With HSE06 hybrid DFT, we obtain for an As vacancy with added N near the interface of Al2O3 on cation-terminated In0.5Ga0.5As(001) (2.0 Å into the In0.5Ga0.5As from interface 1, the upper cation-terminated (001) face of In0.5Ga0.5As against Al2O3) (remark: one site in one model; shallow levels aren't counted) a charge state with the lowest formation energy at every Fermi level in the In0.5Ga0.5As gap of 0.00 e.